PBE0-D3(BJ) predicts that the gas-phase reaction PMe2(NMe2) → PMe2 + NMe2 has a length of the P-N bond to the dissociating ligand before dissociation of 1.705 Å, a Wiberg-Mayer bond order to the leaving group (total) of 0.93, a reciprocal of the compliance constant of the bond that breaks of 345 N/m, an atoms-in-molecules (AIM) charge on the leaving ligand in the reactant of -0.70 e and a vertical bond dissociation energy, electronic energy only of 294 kJ/mol.